Q: What does r2SCAN with HSE06 band edges give for Pd3Zr on amorphous SiO2 (remark: a learned potential made the glass; doubtful)?
A: The Schottky barrier height for holes is 4.99 eV.

Task: estimate the r2SCAN with HSE06 band edges result for the Ni₃Ir/a-ZrO₂ interface (remark: a learned potential made the glass; doubtful).
Answer: Schottky barrier height for holes 3.44 eV